First-principles data

According to GGA-PBEsol, orthorhombic TiNbIr2Co2 [Amm2, #38] has a density of states within about 0.4 eV of the Fermi energy of 0.717 states/eV per atom and an excess enthalpy over a mechanical mixture of P63/mmc NbIrCo and P63/mmc TiIrCo of -4.729 meV per atom.